{"compound": "Sr₂TiSnO₆", "space_group": "I4/m, tetragonal", "system": "(001) in-plane biaxial strain of -1.2%", "method": "MACE-MPA-0 (machine-learned potential)", "mean atomic volume [Å^3/atom]": 12.7}
{"compound": "TaSiC₂", "space_group": "P6₃mc, hexagonal", "method": "PBE", "mean atomic volume [Å^3/atom]": 12.5}